Simulation summary

compound; symmetry; case; functional; remark; result
metathesis reaction TiF4 + AlH(CH3)2 → TiHF3 + Al(CH3)2F in the gas phase; -; -; collision-limit rate theory on PBE0-D3(BJ)//ωB97X-D3(BJ); "not checked against measurements; no saddle was found, and the real rate may be far lower"; "decadic logarithm of an upper limit on the reaction rate constant in cm³ per molecule per second at 100 °C in the high-pressure limit -9.7; decadic logarithm of an upper limit on the reaction rate constant in cm³ per molecule per second at 200 °C in the high-pressure limit -9.6; decadic logarithm of an upper limit on the reaction rate constant in cm³ per molecule per second at 300 °C in the high-pressure limit -9.5; decadic logarithm of an upper limit on the reaction rate constant in cm³ per molecule per second at 400 °C in the high-pressure limit -9.5"
gaseous Ir(hfac)⁺; -; doublet, cation of: (hexafluoroacetylacetonato)iridium; ωB97X-D3(BJ); -; ZPVE 1.874 eV
the gas-phase dissociation Te(iPr)F → TeF + iPr; -; -; ωB97M-V//ωB97X-D3(BJ); not checked against measurements; 0 K bond dissociation energy 2.13 eV
HfSiO4; I41/amd; N on O's site next to interstitial H, charge +2, C1 symmetry, local vibrational mode: the highest of 4, mainly a stretch of N-H; PBEsol at r²SCAN's lattice; -; harmonic wavenumber ν̃ 3105 cm^-1
Kr–Sr pair (neutral atoms, isolated); -; lowest electronic state found, relative to the separate atoms; scalar-relativistic LDA; not checked against measurements; "interaction energy ΔE_int at 0.7 Å 681.6 eV; interaction energy ΔE_int at 0.8 Å 428.6 eV; interaction energy ΔE_int at 0.9 Å 283.7 eV; interaction energy ΔE_int at 1 Å 193.0 eV; interaction energy ΔE_int at 1.1 Å 133.3 eV; interaction energy ΔE_int at 1.2 Å 93.62 eV"
CH3N(CH2)CH3 adsorbed on NiAl(110) exposing both Al and Ni atoms; -; -; optB88-vdW//rev-vdW-DF2; the same calculation in rev-vdW-DF2 missed its lab check; ΔEf (vs. CH4(g), NH3(g), H2(g)) 2.35 eV
w-aluminum nitride; -; (O_N–C_N) defect complex, in its lowest form at each charge; DD-r²SCAN; "the pair may not be bound; not checked against measurements"; "(2+/+) thermodynamic transition level above the valence band edge 0.67 eV; pressure coefficient of the (+2/+1) transition level relative to the valence band maximum -8 meV/GPa; pressure derivative of the (+2/+1) level depth below the conduction-band minimum 52 meV/GPa"
p(2×1)-O/Mo(110) (0.5 ML, threefold hollow); -; C atom (bonded to 3 H and C) of intact adsorbed EtOH, coverage 0.89 per nm²; PBEsol ΔSCF on r²SCAN+rVV10 geometries; "not checked against measurements; the hole is probably overscreened in this small cell"; core-level C 1s binding-energy shift (relative to C bonded to 3 H and C in gaseous EtOH, after adding the adsorbate-free surface's work function) 0.14 eV
fully oxygen-covered TiN(111), with the O adatoms extending the N sublattice and a third of them carrying H; -; C atom (bonded to H and 2 C) of intact adsorbed hexafluoroacetylacetone (enol), coverage 1.08 per nm²; RPBE ΔSCF on r²SCAN+rVV10 geometries; "its lab check passed, but had no case like this; an idealized termination; a bond of the surface opens"; binding energy Eb of the carbon 1s level with respect to the Fermi energy after calibration to one experimental line 284.68 eV
(001)-oriented SrTiO3/LaAlO3 perovskite superlattice; -; 3 and 1 cation planes in turn, stress-free, space group P4bm; HSE06 on r²SCAN+rVV10 geometries; not checked against measurements; computed energy gap 3.40 eV
O-site N dopant in a-InGaZnO4 (270 K/ps quench); -; at an O site originally bonded to Ga at 1.88 Å, In at 2.08 Å, Zn at 2.28 Å, In at 2.36 Å; HISS; "a learned potential made the glass; not checked against measurements, and a related check on crystals missed; a single hole may be bound too weakly; one site in one model"; "(0/−) thermodynamic transition level below the conduction band edge 1.43 eV; (0/−) thermodynamic transition level above the valence band edge 2.08 eV"
electron attachment to an isolated PH2(SH) molecule with dissociation into neutral PH2 and the SH⁻ anion; -; -; B2GP-PLYP-D3(BJ)//ωB97X-D3(BJ); not checked against measurements; reaction threshold energy from thermochemistry at 0 K 0.53 eV
Cl–Ag pair (neutral atoms, isolated); -; lowest electronic state found, head-on collision, by centre-of-mass energy; scalar-relativistic Hartree-Fock; not checked against measurements; "minimum approach distance at an energy of 1 eV 1.829 Å; minimum approach distance at an energy of 3 eV 1.735 Å; minimum approach distance at an energy of 10 eV 1.547 Å; minimum approach distance at an energy of 30 eV 1.310 Å; minimum approach distance at an energy of 100 eV 1.028 Å; minimum approach distance at an energy of 300 eV 0.802 Å"
gas-phase dissociation Ru(allyl)(CO)3 → Ru(CO)3 + allyl; -; -; PBE0-D3(BJ)//ωB97X-D3(BJ); not checked against measurements; 0 K bond dissociation energy 2.58 eV
HfO2; Pca21; interstitial Al; HSE06; "a lower state may be missing; the host's gap may be too narrow; this method missed its lab check"; "(3+/+) thermodynamic transition level above the valence band edge 4.58 eV; (3+/+) thermodynamic transition level below the conduction band edge 1.49 eV; (+/−) thermodynamic transition level above the valence band edge 5.06 eV; (+/−) thermodynamic transition level below the conduction band edge 1.01 eV"
gaseous SnF4(SMe2); -; name: (dimethyl sulfide)tetrafluorotin; ωB97X-D3(BJ); -; "net Hirshfeld charge on the Sn atom 0.76 e; algebraically smallest Hirshfeld charge of an individual fluorine atom -0.29 e; most positive F net atomic charge by Hirshfeld partitioning -0.28 e; Hirshfeld charge on the dimethyl sulfide ligand 0.38 e"
cyclo[CH(SiCl)CHCHCHCH] adsorbate on the Ni-terminated δ-Ni2Si(100) facet (axes b < a < c); -; -; rev-vdW-DF2; some starts fell apart, so it may be short-lived; "d(Si_ads–Ni_surf), shortest 2.33 Å; d_min(Si_ads-Si_surf) 2.65 Å; d(C_ads–Ni_surf), shortest 2.09 Å; Cl–Si bond length in the adsorbate 2.17 Å; Si–C bond length in the adsorbate 1.99 Å; largest C-C bond length inside the adsorbate 1.52 Å"
diamond cubic Si; Fd-3m; W on Si's site, charge 0, spin 1, about Td symmetry; DD-PBE0 on HSE06 geometries; -; "sum of Si atomic spin populations 0.49 electrons; sum of W atomic spin populations 1.50 electrons"
MoNi3; Pmmn; r2SCAN structure, axes a < c < b; HSE06; -; "specific Sharvin conductance, (001) plane 0.408 ×10¹⁵ S/m²; specific Sharvin conductance, (100) plane 0.408 ×10¹⁵ S/m²; specific Sharvin conductance, (010) plane 1.21 ×10¹⁵ S/m²; specific Sharvin conductance, (110) plane 0.813 ×10¹⁵ S/m²; specific Sharvin conductance, (101) plane 0.427 ×10¹⁵ S/m²; specific Sharvin conductance, (011) plane 0.839 ×10¹⁵ S/m²"
α-germanium telluride; -; point defect F_Te; r²SCAN+rVV10; -; "shortest F–Ge bond length, q = +1 1.84 Å; displacement of F from the lattice site in charge state +1 0.82 Å; shortest F–Ge bond length, q = -1 1.87 Å; displacement of F from the lattice site in charge state -1 1.01 Å"
the gas-phase dissociative ionization e⁻ + CHCl2Br → CHClBr⁺ + Cl + 2 e⁻; -; -; r²SCAN-D4//ωB97X-D3(BJ); -; reaction threshold energy from thermochemistry at 0 K 11.22 eV
hexagonal palladium silicide; -; r2SCAN structure; r²SCAN + spin-orbit coupling; -; "(ρ₀λ)_a, constant mean free path 22.2 ×10⁻¹⁶ Ω m²; (ρ₀λ)_c, constant mean free path 14.4 ×10⁻¹⁶ Ω m²; ρλ (constant λ, from direction-averaged σ) 18.8 ×10⁻¹⁶ Ω m²"
alpha-quartz SiO2; P3221; Ga on Si's site, charge +1, spin 1, about C1 symmetry, nucleus: O with 1 Si at 1.61 Å and 1 Ga at 1.74 Å, 2.86 Å from the atom with the most spin; DD-PBE0 on HSE06 geometries; HSE06, which gave the structure, may spread the hole too far; "isotropic ¹⁷O HFCC -3.55 MHz; oxygen-17 anisotropic hyperfine constant b, defined by A∥ = a + 2b 2.30 MHz; ¹⁷O quadrupole coupling constant -6.01 MHz; Voronoi spin population of the atom 0.045 electrons"
bare Ru(0001); -; "reaction C4H10O3P* + H2 → BuPO3H2 + H* at a full inhibitor layer of butylphosphonic acid (bound by BuPO3H2 → PC4H10O3* + ½ H2; 5.7 per nm²), 1.57 nm² cell"; r²SCAN+rVV10; this method missed its lab check on layers' densities and losses; "transition-state energy relative to the separated reactants 0.60 eV; E(adsorbed products) − E(separated reactants) 0.47 eV; ΔEr for non-interacting reactants going to non-interacting products, with the surface annealed 1.28 eV"